First-principles data

fergusonite YNbO4 [C2/c], (110) surface, 9.6 Å film
functional: HSE06@PBE
valence band maximum below the vacuum level: 6.60 eV